Computed values

K₃Ca₂BiO₆ (C2/m) was studied in DFT-r2SCAN, where its average Bader volume of K equals 18.4 Å^3, its average Bader volume of Ca equals 12.0 Å^3, its average Bader volume of Bi equals 13.3 Å^3 and its average Bader volume of O equals 16.1 Å^3.
PdRhO4 (Fdd2) was studied in DFT-r2SCAN, where its average Bader volume of Pd equals 10.9 Å^3, its average Bader volume of Rh equals 10.6 Å^3 and its average Bader volume of O equals 10.2 Å^3.
Within r2SCAN+rVV10, La8Bi5Te (I-4) is found to have an average Bader volume of La of 26.6 Å^3, an average Bader volume of Bi of 43.5 Å^3 and an average Bader volume of Te of 40.8 Å^3.
Ba2CdBiAs (Cmc21) was studied in r2SCAN+rVV10, where its average Bader volume of Ba equals 30.7 Å^3, its average Bader volume of Cd equals 26.0 Å^3, its average Bader volume of Bi equals 49.1 Å^3 and its average Bader volume of As equals 41.7 Å^3.